DFT results

HSE06 run on TaCu5Al4 in P4/mmm, #123 finished: wavenumber of the lowest-lying optical phonon at the Brillouin zone centre (negative if imaginary) = 69.19 cm⁻¹
PBEsol run on KSbTe2 in P4mm, #99 finished: wavenumber of the lowest-lying optical phonon at the Brillouin zone centre (negative if imaginary) = -73.85 cm⁻¹
PET-OMat-S+D3(BJ) (machine-learned potential) run on LiSbTe2 in P4mm, #99 finished: wavenumber of the lowest-lying optical phonon at the Brillouin zone centre (negative if imaginary) = 30.05 cm⁻¹
PBEsol run on Al5As3Sb2 in R3m finished: wavenumber of the lowest-lying optical phonon at the Brillouin zone centre (negative if imaginary) = 39.57 cm⁻¹
r²SCAN run on CdBeZn2S4 in P3m1, +2.25% shear strain between [1-100] and [0001] finished: wavenumber of the lowest-lying optical phonon at the Brillouin zone centre (negative if imaginary) = 43.43 cm⁻¹, direction-averaged optical dielectric constant = 5.328, long-wavelength index of refraction (isotropic average) = 2.308
PBEsol run on Rb4OCl2 in I4/mmm, #139 finished: wavenumber of the lowest-lying optical phonon at the Brillouin zone centre (negative if imaginary) = -25.33 cm⁻¹
r²SCAN run on TiGe in P4/mmm, #123 finished: wavenumber of the lowest-lying optical phonon at the Brillouin zone centre (negative if imaginary) = 146.3 cm⁻¹
PET-MAD-S 1.6 (machine-learned potential) run on Nb3N in P-6m2, #187, keeping the Re3N lattice finished: wavenumber of the lowest-lying optical phonon at the Brillouin zone centre (negative if imaginary) = -134.8 cm⁻¹